{"compound": "Fe-Ir compound Fe13Ir3", "space_group": "Pm-3m, No. 221", "method": "r2SCAN meta-GGA", "net spin moment [μB/atom]": 2.4}
{"compound": "silver iridium fluoride Ag6IrF12", "space_group": "R-3, No. 148", "method": "r2SCAN meta-GGA", "remark": "the magnetic order is undecided", "net spin moment [μB/atom]": 0.2}
{"compound": "CuGaTe2", "space_group": "P-4m2", "method": "HSE06 hybrid DFT", "net spin moment [μB/atom]": 0.0}
{"compound": "Tc-Fe compound Tc12Fe17", "space_group": "I-43m, No. 217", "method": "r2SCAN meta-GGA", "net spin moment [μB/atom]": 1.2}
{"compound": "NbTe2", "space_group": "P63mc", "method": "vdW-DF3-opt2", "net spin moment [μB/atom]": 0.0}
{"compound": "Ag4HfTe4", "space_group": "I-42m", "method": "r2SCAN meta-GGA", "net spin moment [μB/atom]": 0.0}
{"compound": "Co-Be compound CoBe8", "space_group": "I4/mmm, No. 139", "method": "r2SCAN meta-GGA", "remark": "the magnetic order is undecided", "net spin moment [μB/atom]": 0.1}
{"compound": "Pt-Ag compound PtAg2", "space_group": "Immm, No. 71", "method": "r2SCAN meta-GGA", "net spin moment [μB/atom]": 0.0}
{"compound": "La-Ni-In compound LaNi5In", "space_group": "P6_3/mmc, No. 194", "method": "r2SCAN meta-GGA", "remark": "the magnetic order is undecided", "net spin moment [μB/atom]": 0.2}
{"compound": "lead zirconium titanium oxide Pb5Zr3Ti2O15", "space_group": "Cm, No. 8", "method": "r2SCAN meta-GGA", "net spin moment [μB/atom]": 0.0}
{"compound": "Ni2HfSb", "space_group": "P63/mmc", "method": "r2SCAN meta-GGA", "net spin moment [μB/atom]": 0.0}
{"compound": "rubidium zinc oxide Rb2Zn3O4", "space_group": "C2/c, No. 15", "method": "r2SCAN meta-GGA", "net spin moment [μB/atom]": 0.0}
{"compound": "thulium tantalum germanide Tm2Ta3Ge4", "space_group": "P2_1/c, No. 14", "method": "r2SCAN meta-GGA", "remark": "4f moments left out", "net spin moment [μB/atom]": 0.0}
{"compound": "AgBiOTe", "space_group": "P4/nmm, No. 129", "method": "HSE06 hybrid DFT", "net spin moment [μB/atom]": 0.0}
{"compound": "LiPrTe", "space_group": "P4/nmm", "method": "r2SCAN meta-GGA", "remark": "4f moments left out", "net spin moment [μB/atom]": 0.0}
{"compound": "AlAsO4", "space_group": "P3121", "method": "r²SCAN+rVV10", "net spin moment [μB/atom]": 0.0}
{"compound": "CuGeAsSe", "space_group": "R3m", "method": "r²SCAN+rVV10", "net spin moment [μB/atom]": 0.0}
{"compound": "Y2Sc2Ga2O", "space_group": "I4/mmm", "method": "HSE06 hybrid DFT", "net spin moment [μB/atom]": 0.0}
{"compound": "Li2Pd3Au7", "space_group": "Fmmm", "method": "r²SCAN+rVV10", "net spin moment [μB/atom]": 0.0}
{"compound": "usovite-type Ba2CaCoV2F14", "method": "r²SCAN+U", "net spin moment [μB/atom]": 0.0}
{"compound": "Sr-Au-Bi compound Sr2Au3Bi", "space_group": "P2_1/m, No. 11", "method": "r²SCAN+rVV10", "net spin moment [μB/atom]": 0.0}
{"compound": "magnesium hafnium nitride MgHf4N5", "space_group": "I4/m, No. 87", "method": "DFT (PBEsol)", "net spin moment [μB/atom]": 0.0}
{"compound": "1T-TiTe2", "method": "rev-vdW-DF2", "net spin moment [μB/atom]": 0.0}
{"compound": "calcium cadmium selenide CaCd3Se4", "space_group": "I-42m, No. 121", "method": "r²SCAN+rVV10", "net spin moment [μB/atom]": 0.0}
{"compound": "Mg-Al compound Mg4Al3", "space_group": "P6/mmm, No. 191", "method": "r²SCAN+rVV10", "net spin moment [μB/atom]": 0.0}
{"compound": "copper magnesium zinc oxide CuMg14ZnO16", "space_group": "Pmmm, No. 47", "method": "r²SCAN+U", "net spin moment [μB/atom]": 0.0}
{"compound": "Ir-Al compound IrAl3", "space_group": "P6_3/mmc, No. 194", "method": "DFT-LDA", "net spin moment [μB/atom]": 0.0}
{"compound": "Dy-Ni-In compound DyNi2In", "space_group": "Pmma, No. 51", "method": "r²SCAN+rVV10", "remark": "4f moments left out", "net spin moment [μB/atom]": 0.0}
{"compound": "platinum silicide Pt3Si4", "space_group": "C2/m, No. 12", "method": "r2SCAN meta-GGA", "net spin moment [μB/atom]": 0.0}
{"compound": "Pr-Cu-Al compound PrCu4Al", "space_group": "Cmmm, No. 65", "method": "r2SCAN meta-GGA", "remark": "4f moments left out", "net spin moment [μB/atom]": 0.0}
{"compound": "sodium nickel oxide Na2NiO2", "space_group": "Cmc2_1, No. 36", "method": "HSE06+D3", "net spin moment [μB/atom]": 0.0}
{"compound": "potassium silver hafnium telluride KAgHfTe3", "space_group": "P2_1/m, No. 11", "method": "r2SCAN meta-GGA", "net spin moment [μB/atom]": 0.0}